First-principles data

* CoFO (space group Pmn21): HSE06 calculated min. direct gap 3.21 eV
* C2CrMgO6 (space group P21/c): r2SCAN+U+rVV10 mass density 3.40 g cm⁻³, formation energy with respect to competing phases 79 meV per atom
* AsFrK2 (space group Fm-3m): PBEsol total magnetic moment per atom 0.00 μB per atom
* BrHMn2Te (space group C2): r2SCAN+rVV10 total magnetic moment per atom 0.00 μB per atom
* Mn2O4Si (space group Fddd): HSE06 formation energy per atom -2.38 eV/atom [experimental value: Mn2O4Si (Pnma): formation enthalpy -1730.5 kJ/mol (298 K)]
* CuHfTaTe5 (space group C2/m): r2SCAN+rVV10 mass density 7.67 g cm⁻³, formation energy with respect to competing phases 53 meV per atom, cohesive energy (E_coh) 4.48 eV/atom, electronic density of states at the Fermi level N(EF) 0.19 per eV per atom
* CaO6P2Ti (space group P21): r2SCAN+U mass density 3.19 g cm⁻³, formation energy with respect to competing phases 74 meV per atom
* N2PtS2Sr3 (space group P-1): r2SCAN mass density 4.78 g cm⁻³, formation energy with respect to competing phases 112 meV per atom, cohesive energy (E_coh) 4.75 eV/atom, electronic density of states at the Fermi level N(EF) 0.19 per eV per atom